Computed values

AgAuLu2S6Sr2 (No. 38) by r²SCAN+D4 (remark: doubtful: it includes the strain energy of another functional's geometry) → ΔH_mix relative to SrLuAuS3 (Cmcm) and SrLuAgS3 (Cmcm) -0.735 meV atom⁻¹